Calculated properties

trigonal PbMn2Cl6 (space group P-31m), (11-20) facet, 9.7 Å film by HISS => ionisation energy 7.83 eV
trigonal Ca2Au2PSb (space group P3m1), (11-20) facet, 8.9 Å film by HSE12s (remark: doubtful: this k-mesh is coarse for a metal) => ionisation energy 4.15 eV
RbBaHgBi (space group F-43m), (110) surface, 5.9 Å film by MS-PBEl => ionisation energy 2.73 eV
YFBr2, iodine-for-bromine substitution (IBr) in a sheet, 1 in 18 by r2SCAN+rVV10 => ionisation energy 7.40 eV